Computed values

crystal & symmetry & system & functional & calculated bandgap energy [eV] \\
\hline
orthorhombic TiSiO4 & No. 65 & [001] axis strained by +2%, remaining dimensions unchanged & GGA-PBEsol & 1.06 \\
triclinic HfMoPt8 & No. 2 & -2.4% uniaxial deformation along [001] & GGA-PBEsol & 0.00 \\